Calculated properties

| Compound | Space group | Theory | B$_{0}$ [GPa] |
|---|---|---|---|
| Ag$_{3}$PS$_{4}$ | P-43m | PET-OMAD-S (machine-learned potential) | 64 |